Calculated properties

orthorhombic Hf3Cr2FeAu3Si6 (F222, no. 22)
functional: r2SCAN
net spin moment: 0.59 μ_B/atom